reaction cod* → cyclo[CH₂CH₂CHCHCH₂CHCHCH]* + H* on Rh(100), cod: 1,5-cyclooctadiene / rev-vdW-DF2 / C-H distance in the transition state (breaking bond): 1.36 Å / magnitude of the transition state's imaginary frequency (rigid slab): 386 cm-1 / net Bader charge on the adsorbate in the transition state: -0.14 e / zero-point correction to the forward barrier: -0.10 eV
*Ir(CH₂CHCH₂)(CO)₃ → *Ir(CH₂CHCH)(CO)₃ + *H on Ir(111) predosed with oxygen to 7.4 atoms nm⁻², 1.61 nm² cell / rev-vdW-DF2 (remark: the barrier may be far too high, as the path may not begin at the reactant's lowest pose) / C-H distance in the transition state (breaking bond): 1.54 Å / magnitude of the transition state's imaginary frequency (rigid slab): 704 cm-1 / net Bader charge on the adsorbate in the transition state: -0.11 e / zero-point correction to the forward barrier: -0.15 eV
reaction Ru(PhEt)(chd)* + O* → Ru(cyclo[C(CH2CH2)CHCHCHCHCH])(chd)* + OH* on Ru(10-15) precovered with 5.9 O per nm², 1.69 nm² cell, PhEt: ethylbenzene, chd: 1,3-cyclohexadiene / rev-vdW-DF2 (remark: the barrier may be far too high, as the path may not begin at the reactant's lowest pose; the layer rearranges into a higher form than its reference, and a lower one may exist; the search may have missed a lower arrangement of the layer) / C-H distance in the transition state (breaking bond): 1.46 Å / H-O distance in the transition state (forming bond): 1.19 Å / magnitude of the transition state's imaginary frequency (rigid slab): 1366 cm-1 / net Bader charge on the adsorbate in the transition state: -0.92 e / zero-point correction to the forward barrier: -0.18 eV